Formula & Space group & Method & Remark & VPt–CrPt mixing energy (P4/mmm endmembers as reference) [meV atom⁻¹] \\
\hline
VCrPt$_{2}$ & P4/mmm, no. 123 & RPA@PBEsol & doubtful: it includes the strain energy of another functional's geometry & -64.19 \\